DFT results

| Formula | Space group | Method | Average electron effective mass [mₑ] |
|---|---|---|---|
| Cd5Zn2S6Se | R3m | DFT-r2SCAN | 0.15 |
| Sc5AgSe8 | I-4 | vdW-DF2 | 1.19 |